[r2SCAN on HSE06 geometries] AlN, calcium at the aluminum position adjacent to silicon at the aluminum position (Ca_Al–Si_Al), charge +1, spin 1/2, about C1 symmetry, nucleus: Ca with 5 N at 2.17 to 2.88 Å, part of the defect, 2.22 Å from the atom with the most spin (remark: the isotropic part lacks core polarization): isotropic ⁴³Ca hyperfine coupling a = -9.65 MHz, axial ⁴³Ca hyperfine coupling b (A∥ = a + 2b) = -8.23 MHz
[r2SCAN on HSE06 geometries] monoclinic ZrO2 (P2_1/c), calcium at the zirconium position adjacent to an oxygen vacancy defect (Ca_Zr–v_O), charge -1, spin 1/2, on the O site with 3 Zr at a mean 2.09 Å, about C1 symmetry, nucleus: Ca with 6 O at 2.19 to 2.36 Å, part of the defect, 4.06 Å from the atom with the most spin (remark: the isotropic part lacks core polarization): isotropic ⁴³Ca hyperfine coupling a = -16.0 MHz, axial ⁴³Ca hyperfine coupling b (A∥ = a + 2b) = -1.96 MHz
[DD-PBE0 on HSE06 geometries] beta-Ga2O3 (C2/m), calcium at the gallium position adjacent to indium at the gallium position (Ca_Ga–In_Ga), charge +1, spin 1, on the Ga site with 6 O at a mean 2.00 Å and the Ga site with 6 O at a mean 2.00 Å, about C1 symmetry, nucleus: Ca with 6 O at 2.13 to 2.32 Å, part of the defect, 2.32 Å from the atom with the most spin (remark: the isotropic part lacks core polarization): isotropic ⁴³Ca hyperfine coupling a = 2.26 MHz, axial ⁴³Ca hyperfine coupling b (A∥ = a + 2b) = -0.28 MHz